DFT results

Crystal & Case & Theory & Remark & ⁷³Ge Fermi contact hyperfine interaction [MHz] & ⁷³Ge axial hyperfine parameter b (defined by A∥ = a + 2b) [MHz] \\
\hline
Ge & B$_{Ge}$-V$_{Ge}$ pair, at the measured lattice, charge 0, spin 1/2, about Cs symmetry, nucleus: Ge with 4 Ge at 2.45 to 2.46 Å, 4.09 Å from the atom with the most spin & r2SCAN on HSE06 geometries & sensitive to the k-mesh; rough, as it's sensitive to the k-mesh; the isotropic part lacks core polarization & -14.5 & -2.10 \\